formula, symmetry, case, theory, κph [W/(m·K)], lattice thermal conductivity κ_pure of isotopically pure material [W/(m·K)], lattice thermal conductivity of a polycrystal with 100 nm grains [W/(m·K)], lattice thermal diffusivity [mm²/s], ρc_v [MJ/(m³ K)], heat-capacity-weighted phonon–phonon linewidth in per cent of frequency
Ta2NiRuSn2, "I-42d, #122", temp. 300 K, DFT (r2SCAN), 13, 13, 6.6, 6.0, 2.09, 0.63